First-principles data

With PET-MAD, we obtain for a (202̄1)-oriented surface of CaTc₃Rh₃P₄ (calcium technetium rhodium phosphide) (P6̄m2) a transition-state energy for N₂ dissociation (MLIP energies and geometries) of 0.47 eV, an E_ads(N₂, molecular) (MLIP energies and geometries) of -1.40 eV and a N₂ dissociation final-state energy E_FS (adjacent fragments, ML potential energies and geometries) of -1.30 eV.

Calculations on a (202̄1)-oriented surface of ZrRu₆P₄ (zirconium ruthenium phosphide) (P6̄m2) with PET-MAD yield a transition-state energy for N₂ dissociation (MLIP energies and geometries) of 0.30 eV, an E_ads(N₂, molecular) (MLIP energies and geometries) of -1.03 eV and a N₂ dissociation final-state energy E_FS (adjacent fragments, ML potential energies and geometries) of -0.85 eV.

With PET-MAD, we obtain for a (001)-oriented surface of intermetallic ReMn₂Rh₃ (P4/mmm) a transition-state energy for N₂ dissociation (MLIP energies and geometries) of -2.31 eV, an E_ads(N₂, molecular) (MLIP energies and geometries) of -2.74 eV and a N₂ dissociation final-state energy E_FS (adjacent fragments, ML potential energies and geometries) of -3.27 eV.

With PET-MAD, we obtain for a (001)-oriented surface of CaRuP (calcium ruthenium phosphide) (P4/nmm) a transition-state energy for N₂ dissociation (MLIP energies and geometries) of 1.32 eV, an E_ads(N₂, molecular) (MLIP energies and geometries) of -0.36 eV and a N₂ dissociation final-state energy E_FS (adjacent fragments, ML potential energies and geometries) of 0.22 eV.